Simulation summary

compound	symmetry	system	method	remark	result
vertical WTeSe/BiTeCl heterostructure of monolayers	-	-	r2SCAN+rVV10 with HSE06 band edges	unreliable, as it has next to no gap; this method failed a lab check: barrier for holes	valence band offset ΔE_v (positive if lower in WTeSe) -1.720 eV
Ti₄TaIr	C2/m, no. 12	Mössbauer hyperfine parameters of 193Ir	r2SCAN	-	iridium quadrupole splitting Δ 1.10 mm/s; electric field gradient V_zz at Ir 6.78 ×10²¹ V/m²; asymmetry parameter of the electric field gradient at Ir 0.58
MgHg₂S₃	Imm2, no. 44	Gd_Hg, in the growth that favours it most	r2SCAN+rVV10 with HSE06 band edges	-	formation energy in the +1 charge state with the Fermi level at the valence band maximum -0.04 eV; formation energy in the 0 charge state with the Fermi level at the valence band maximum 1.48 eV
orthorhombic Ti₉Se₂ (010) covered by cubic Co (100)	-	-	r2SCAN+rVV10	the work of separation missed its lab check	work of separation per unit area 2.83 J/m²
Ce₂(CN₂)NCl	Cmmm, no. 65	at 600 K	r2SCAN	-	a-axis phonon thermal conductivity κ_ph 1.4 W/m-K; κ_lat (b axis) 1.6 W/m-K; κ_L along c 2.6 W/m-K
BiAl2Se4	P4/nnc	-	HSE06 + SOC	-	relaxation-time-normalized electrical conductivity of the undoped crystal parallel to the a axis at 900 K 2.1e-05 ×10¹⁸ per Ω m s; c-axis electrical conductivity per relaxation time σ/τ of the undoped material at 900 K 1.6e-05 ×10¹⁸ per Ω m s
C₁₀H₄O₄Pb	P-1, no. 2	-	r2SCAN+rVV10	-	mean Bader charge on hydrogen atoms 0.12 e
Ba₄CaMg₃	Pmmm, no. 47	-	r2SCAN	-	plasma energy ħω_p 2.17 eV; rms band velocity at the Fermi level 3.25 ×10⁵ m/s; product of electrical resistivity ρ and carrier mean free path λ 37.1 ×10⁻¹⁶ Ω m²; minimum plasma frequency 1.48 eV; largest intraband plasma frequency 2.98 eV; ρλ along the most favorable axis 22.4 ×10⁻¹⁶ Ω m²
Ba₈Sn₂Sb	C2/m, no. 12	-	r2SCAN	-	plasma energy ħω_p 0.86 eV; rms band velocity at the Fermi level 2.22 ×10⁵ m/s; product of electrical resistivity ρ and carrier mean free path λ 152 ×10⁻¹⁶ Ω m²; minimum plasma frequency 0.28 eV; largest intraband plasma frequency 1.28 eV; ρλ along the most favorable axis 68.3 ×10⁻¹⁶ Ω m²
CeAgI₄	P2/m, no. 10	-	r2SCAN+rVV10	-	total magnetic moment per atom 0.0 μ_B/atom
La₃CoWO₆S₃	P6₃/m, no. 176	Nb_W, in the growth that favours it most	r2SCAN with HSE06 band edges	further charges may be stable	formation energy with the Fermi level at midgap -0.17 eV
Co₈Ir	I4/mmm, no. 139	Mössbauer hyperfine parameters of 193Ir	r2SCAN	-	iridium quadrupole splitting Δ 0.33 mm/s; electric field gradient V_zz at Ir 2.17 ×10²¹ V/m²; asymmetry parameter of the electric field gradient at Ir 0.00
Ti₃Mo₂Pt	Cmmm, no. 65	-	r2SCAN	-	electric field gradient V_zz at Pt -13.3 ×10²¹ V/m²; asymmetry parameter of the electric field gradient at Pt 0.08
CuAuSe4	P21/m	Au vacancy	HSE06	further charges may be stable	E(1-/1+) - E_VBM 0.38 eV; E_CBM - E(1-/1+) 0.10 eV
Nb₅Cr₄Fe	P4/mmm, no. 123	-	r2SCAN + SOC	-	magnetocrystalline anisotropy coefficient 0.077 MJ/m³; magnetic anisotropy ΔE 0.014 meV per magnetic atom
Fr₂RbMnO₄	Imm2, no. 44	-	r2SCAN + SOC	-	m_orb(Mn) for M ∥ [1 0 −0.09] -0.022 μ_B
AcMn₂O₆	P-31m, no. 162	-	HSE06	-	size of the largest magnetic moment inside any manganese atomic sphere 2.63 μ_B; size of the largest magnetic moment inside any oxygen atomic sphere 0.41 μ_B
Ni2Pd2Pt5	C2/m	-	r2SCAN + SOC	-	m_orb(Ni) for M ∥ [1 0 0.82] 0.042 μ_B; m_orb(Pd) for M ∥ [1 0 0.82] 0.009 μ_B; orbital moment μ_L of Ni for b-axis magnetisation 0.028 μ_B; orbital moment μ_L of Pd for b-axis magnetisation 0.003 μ_B
Sr3Ru2O9	P-1	-	r2SCAN	-	average electron effective mass 14.00 mₑ
film of monoclinic NbSb₂ (20-1) on orthorhombic ZnAs (001)	-	-	r2SCAN+rVV10 with HSE06 band edges	this method failed a lab check: a barrier's change between two metals on one substrate	Φ_Bn 0.75 eV; Φ_Bp 0.16 eV
Ba₅Sn₂Bi	I4/mcm, no. 140	-	r2SCAN	-	E_above_hull 1 meV atom⁻¹; energy of cohesion 3.28 eV/atom; calculated density 5.36 g/cm3; energy of formation including the spin-orbit interaction -0.901 eV/atom
Sr4FeOsO8	Cmmm	189Os Mössbauer spectrum	r2SCAN	-	nuclear quadrupole coupling constant of osmium 4.40 mm/s; electric field gradient V_zz at Os 6.17 ×10²¹ V/m²; asymmetry parameter of the electric field gradient at Os 0.14
Cs₈As₂Se	Immm, no. 71	-	r2SCAN+rVV10 shifted to the HSE06 gap	-	optical absorption coefficient for vertical transitions at a wavelength of 589 nm 21 per μm
HfZr₂Se₆	P-3m1, no. 164	-	HSE06 + SOC	-	undoped thermopower at 600 K with ∇T along c 761 μV K⁻¹; undoped thermopower at 900 K with ∇T along c 567 μV K⁻¹
WNi₆Ir	Fmmm, no. 69	Mössbauer hyperfine parameters of 193Ir	r2SCAN	-	iridium quadrupole splitting Δ 1.17 mm/s; electric field gradient V_zz at Ir 7.14 ×10²¹ V/m²; asymmetry parameter of the electric field gradient at Ir 0.64
Sn2O(SO4)	P-421c	Sb on Sn's site, site 8e at 0.01 0.16 0.13, in the growth that favours it most	r2SCAN with HSE06 band edges	further charges may be stable	formation energy with the Fermi level at midgap 0.30 eV
PtZn₂In	P6₃/mmc, no. 194	-	r2SCAN	-	electric field gradient V_zz at Pt -12.5 ×10²¹ V/m²; asymmetry parameter of the electric field gradient at Pt 0.00
zirconium molybdate	Pmn2₁, no. 31	Va_Zr×, Zr-rich	r2SCAN	-	unrelaxed E_form 19.67 eV
Ba₂NiZn₂	R-3m, no. 166	-	r2SCAN	-	DOS at the Fermi level 0.69 per eV per atom
FrAuUSe₃	Cmcm, no. 63	Mössbauer hyperfine parameters of 197Au	r2SCAN+rVV10	-	gold quadrupole splitting Δ -1.02 mm/s; electric field gradient V_zz at Au -9.64 ×10²¹ V/m²; asymmetry parameter of the electric field gradient at Au 0.02
CsCl-type ErMg	-	-	r2SCAN	-	E_f -0.1 eV/atom
TiNi₉Al₂	P4/mmm, no. 123	-	r2SCAN + SOC	-	magnetocrystalline anisotropy coefficient -0.039 MJ/m³; magnetic anisotropy ΔE -0.0041 meV per magnetic atom